PBEsol run on WAu4 (I4/mmm) finished: formation energy = 0.15 eV/atom
BEEF-vdW run on Co2Cu6Ni3Pt5 (P1), P1 order with 62% unlike pairs (remark: doubtful: it includes the strain energy of another functional's geometry) finished: formation energy = -0.01 eV/atom
r2SCAN run on Al3CoCu2LiScTa (Pm) finished: formation energy = -0.22 eV/atom
SevenNet-l3i5 (machine-learned potential) run on IrMnPt6 (I4/mmm) finished: formation energy = -0.16 eV/atom
r2SCAN run on HfV3Pb2C2 (P3m1) finished: formation energy = -0.37 eV/atom
RPA@r2SCAN run on AuAlSe2 (R-3m) finished: formation energy = -0.67 eV/atom
r2SCAN+rVV10 run on HfMoS6Ti (R3) finished: formation energy = -1.37 eV/atom
HSE06 run on LaPd6Sb (P4/mmm) (remark: doubtful: it includes the strain energy of another functional's geometry) finished: formation energy = -0.77 eV/atom
MACE-MPA-0 (machine-learned potential) run on C3Si (Pmma) (remark: doubtful: it relaxed to a cell whose proportions differ from the given one's by over 8%) finished: formation energy = 0.40 eV/atom
PET-MAD-S 1.6 (machine-learned potential) run on TaSiC2 (P3m1) finished: formation energy = -0.07 eV/atom
LDA run on CaO4SnZn2 (Imm2) (remark: doubtful: it includes the strain energy of another functional's geometry) finished: formation energy = -1.81 eV/atom
LDA run on Cl6GeSr (R-3m) (remark: doubtful: it includes the strain energy of another functional's geometry) finished: formation energy = -1.56 eV/atom
WC run on HfRuSi (Pnma) (remark: doubtful: it includes the strain energy of another functional's geometry) finished: formation energy = -0.93 eV/atom
PET-OMat-S (machine-learned potential) run on Ag2MgMoSe4 (I-4) (remark: not the ground state) finished: formation energy = -0.34 eV/atom
WC run on cupric molybdate (Cmcm) (remark: doubtful: it includes the strain energy of another functional's geometry) finished: formation energy = -1.52 eV/atom; vs expt.: CuMoO4 (P-1): formation enthalpy = -225 kcal/mol, or -1.63 eV/atom (298 K)
r2SCAN+rVV10 run on BaHgSnSr (F-43m) (remark: doubtful: it includes the strain energy of another functional's geometry) finished: formation energy = -0.76 eV/atom
PET-OMat-S (machine-learned potential) run on Co3Fe4Mn (Pmmm) finished: formation energy = 0.05 eV/atom
PBEsol run on MgCeNi2P2 (P-3m1) finished: formation energy = -0.94 eV/atom
RPA@r2SCAN run on HfPdNiAl (P63mc) finished: formation energy = -0.69 eV/atom
HSE06+D3(BJ) run on C14H10Al2Cl4O4 (P-1) finished: formation energy = -0.63 eV/atom
HSE06 run on Hg2Se6SnZn3 (C2) (remark: doubtful: it includes the strain energy of another functional's geometry) finished: formation energy = -0.37 eV/atom
rVV10 run on BrClFH3Sn (Pnma) finished: formation energy = -0.39 eV/atom
r2SCAN run on CuAsSe4 (C2/c) finished: formation energy = 0.02 eV/atom
rev-vdW-DF2 run on In2S2Se3 (Cm) finished: formation energy = -0.30 eV/atom